Simulation summary

According to one-shot HSE06 on r²SCAN+rVV10 orbitals and geometries, a polar o-phase (Pca21) ZrO₂ (101) film with 8 layers of metal ions and vacuum on both sides (polar axis c, at -1.5% biaxial strain, with 1 × (OH⁻ added on the positive face and H⁺ added on the negative face) per 36 Å² cell) (remark: not checked against measurements; sensitive to the arrangement of H; the k-mesh can miss a band edge) has an electron affinity E_vac − EC (bulk EC, surface with positive bound polarization charge) of 1.41 eV and a χ (bulk CBM, P⁻ surface) of 1.44 eV.
At the one-shot HSE06 on r²SCAN+rVV10 orbitals and geometries level, a polar o-phase (Pca21) HfO₂ (101) film with 12 layers of metal ions and vacuum on both sides (polar axis c, with 3 H2O taken up on each face and 1 × (H⁺ taken off on the positive face and H⁺ added on the negative face) per 36 Å² cell) (remark: not checked against measurements; some molecules are loosely bound and turn easily; sensitive to the arrangement of H; the k-mesh can miss a band edge) shows an electron affinity E_vac − EC (bulk EC, surface with positive bound polarization charge) of 1.57 eV and a χ (bulk CBM, P⁻ surface) of 0.38 eV.